Simulation summary

Within r2SCAN+rVV10 with HSE06 band edges, a substitutional Sn impurity at the Bi site in α-Bi<sub>2</sub>Se<sub>3</sub> (at the allowed chemical potentials that minimize its formation energy) (remark: further charges may be stable) is found to have a formation energy at the VBM for charge state +1 of -0.17 eV, a formation energy at the VBM for charge state 0 of 0.36 eV and a formation energy at the VBM for charge state -1 of 0.86 eV.
the orthorhombic NiSO<sub>4</sub>(001) surface (Cmcm) (a half-occupied layer of Ni termination above O, from the bulk band edges) was studied in r2SCAN+U, where its VBM depth below vacuum equals 6.68 eV.